Computed values

crystal, space group, functional, remark, ΔE_f [eV atom⁻¹]
CsTe2O6, "R-3m, no. 166", MACE-MPA-0 (machine-learned potential), doubtful, -1.4
ScGaN2, "C2/m, no. 12", PBE, -, -0.9
Zn4SSe2Te, "Pm, no. 6", PET-OMat-S (machine-learned potential), -, -0.6
MnGa2SnO6, "P-6m2, no. 187", PBE, doubtful: it includes the strain energy of another functional's geometry, -1.3
W3VS2Se6, "P3m1, no. 156", PBE+D3(BJ), -, -0.7
PdNi3Sn4, Pm, r²SCAN, doubtful: it includes the strain energy of another functional's geometry, -0.2
Ga4SbP3, "P-43m, no. 215", PBE+D2, doubtful: it includes the strain energy of another functional's geometry, -0.3
PbTi2SnO6, "P4/mmm, no. 123", r2SCAN+rVV10, doubtful: it includes the strain energy of another functional's geometry, -2.5